Simulation summary

dinickel silicide (space group Pnma), S at an interstitial site ($\mathrm{S_{i}}$), most favorable position, S surrounded by 4 Ni and 2 Si atoms
functional: r2SCAN
vibrational energy ħω of S in the fixed host (lowest of three modes): 34 meV
vibrational energy ħω of S in the fixed host (middle of three modes): 45 meV
vibrational energy ħω of S in the fixed host (highest of three modes): 52 meV

titanium trialuminide (space group I4/mmm), S diffusing interstitially, top of the in-plane migration barrier, (001) plane, S in a 5Al+2Ti environment, host Al off-lattice
functional: r2SCAN
vibrational energy ħω of S in the fixed host (lower of two modes across the path): 24 meV
vibrational energy ħω of S in the fixed host (higher of two modes across the path): 60 meV

titanium (space group P6$_3$/mmc), S diffusing interstitially, highest-lying saddle configuration for diffusion in 3D, sulfur neighboured by 6 Ti, host titanium dislodged from lattice sites
functional: r2SCAN
vibrational energy ħω of S in the fixed host (lower of two modes across the path): 34 meV
vibrational energy ħω of S in the fixed host (higher of two modes across the path): 60 meV

tungsten mononitride (space group Pm$\bar{3}$m), S at an interstitial site ($\mathrm{S_{i}}$), minimum-energy configuration, S_N plus kicked-out N, S coordination 4 W + 8 N, off-lattice host N
functional: r2SCAN
vibrational energy ħω of S in the fixed host (lowest of three modes): 19 meV
vibrational energy ħω of S in the fixed host (middle of three modes): 63 meV
vibrational energy ħω of S in the fixed host (highest of three modes): 70 meV